{"formula": "an O vacancy near the interface of SiO2 on Si0.75Ge0.25(001) strained to Si", "case": "5.7 Å into the amorphous SiO2 from interface 1, total charge 0, reaction: Si-Si + HCl → Si-Cl + H-Si", "xc": "r2SCAN + harmonic transition-state theory", "remark": "one path at one site in one model; an end point may not be fully relaxed; may include a change elsewhere in the stack; more than one step, with one saddle converged; the reactants have a lower arrangement; only H's modes are counted; no tunnelling; not checked against measurements", "kf,H/kf,D at 125 °C": 2.4, "kf,H/kf,D at 400 °C": 1.9}
{"formula": "hexagonal La2O3", "sg": "P-3m1", "case": "Zr on La's site next to interstitial H, charge +2, C1 symmetry, local vibrational mode: the highest of 3 found about its light atoms, mainly a stretch of O-H", "xc": "PBEsol at r2SCAN's lattice", "remark": "the structure may be metastable in r2SCAN; further local modes may be missing; rough, as the stretch pulls hard on its neighbours", "ν_harm [1/cm]": 2877}
{"formula": "2H-MoS2", "sg": "P63/mmc", "case": "vacancy of S, net spin 0 μB at charge 0 and 1 μB at charge -1", "xc": "HISS", "remark": "may be a broken-symmetry spin state", "mass-weighted structural difference ΔQ = (Σ mi ΔR_i²)^½ between charge states 0 and -1 [amu^½ Å]": 1.70, "maximum displacement of any atom between the q = 0 and q = -1 geometries [angstrom]": 0.09}
{"formula": "Ir1 Si1", "sg": "Pnma", "case": "migration of the phosphorus interstitial, stable configuration: substitutional P on the Si sublattice plus the ejected Si atom", "xc": "r2SCAN+rVV10 on rescaled r2SCAN geometries", "remark": "not checked against measurements; the lowest interstitial has a host atom off its site, which may take a high barrier to reach; in the undisturbed crystal it would dissolve less, bind to vacancies more strongly and perhaps move faster; one hop wasn't confirmed by a DFT saddle, so a barrier may be higher", "migration energy for three-dimensional diffusion excluding zero-point energy [eV]": 1.73, "migration energy Em for three-dimensional diffusion including r2SCAN ZPE [eV]": 1.72}
{"formula": "hydroxylated anatase TiO2(001) surface (4.7 terminal OH/nm²)", "case": "C atom (bonded to 3 H and N; one of 2 alike) of intact adsorbed 1,3-dimethylimidazol-2-ylidene, adsorption density 0.78 nm⁻²", "xc": "r2SCAN on r2SCAN+rVV10 geometries", "remark": "the real surface's full reconstruction is left out; at best metastable, as a reacted form is lower", "net Bader charge of the carbon atom in the ground state [e]": 0.35, "Q_Bader of C (final state, incl. core-hole charge) [e]": -0.75, "adsorbate's uptake of Bader electrons in response to core ionisation (overstates the charge transfer)": 0.12, "initial-state C 1s CLS range over like atoms (max − min) [eV]": 0.07}
{"formula": "Si(110), with one H on each top Si atom, then modified (H replaced by F: 4.8 per nm²)", "case": "recoil ejection of SiF from the surface, kick along the outward normal to the group SiF as a whole, which has 3 Si-Si bonds to the surface and whose Si lies 1.29 Å below the highest atom, 1.25 nm² cell at 0 K, one trajectory after a recoil of 9.502 eV", "xc": "r2SCAN molecular dynamics", "local moment μ(SiF) (within atomic spheres, t = 8.55 fs) [μB]": 0.00, "local moment μ(SiF) (within atomic spheres, t = 17.49 fs) [μB]": 0.00, "local moment μ(SiF) (within atomic spheres, t = 27.99 fs) [μB]": 0.00, "local moment μ(SiF) (within atomic spheres, t = 41.49 fs) [μB]": 0.15, "local moment μ(SiF) (within atomic spheres, t = 56.49 fs) [μB]": 0.07, "local moment μ(SiF) (within atomic spheres, t = 75.99 fs) [μB]": 0.08}
{"formula": "amorphous InGaZnO4 (cooled at 3 K/ps)", "case": "O atom (neighbours Ga at 1.88 Å (which has 4 O), Ga at 2.03 Å (5 O), In at 2.12 Å (5 O); 2.09 Å from the defect) at an O vacancy (charge +2; the missing O was bonded to 1 In, 1 Ga and 2 Zn; nearest metals Ga at 1.9 Å, In at 2.1 Å, Zn at 2.5 Å, Zn at 2.5 Å and In at 3.7 Å), 1 eV broadening, energy scale calibrated to ZnO's measured peak", "xc": "LAK with a full core hole on r2SCAN geometries", "remark": "not checked against measurements; a learned potential made the glass", "oxygen K-edge photoabsorption cross section at peak 1 of 2 [Mb]": 1.26, "cross section at the 2nd of 2 maxima in the O K-edge NEXAFS [Mb]": 0.56}
{"formula": "clean W(110)", "case": "O atom (in OH; bonded to H, and to 3 W of the surface) of the adsorbed product of the step H2O → OH* + H* (H2O dissociates at a bond to H), adsorption density 0.88 nm⁻²", "xc": "RPBE ΔSCF on r2SCAN+rVV10 geometries", "remark": "its lab check passed, but had no case like this; the product may have lower forms", "O 1s core-level binding energy relative to EF (calibrated against one experimental peak) [eV]": 532.66}